Computed values

Task: estimate the r²SCAN+rVV10 result for the reaction OH* + Si(nBu)(OH)3 → C4H11O3Si* + H2O (Si(nBu)(OH)3 = butyltrihydroxysilane) on amorphous SiO2 with 4.1 OH per nm² (1.45 nm² cell) (remark: one patch of a glass that a learned potential made; the reference surface relaxed to a lower form; the slab has a lower form).
Answer: partial charge of the reacting Si atom at the transition state from Bader analysis 3.35 e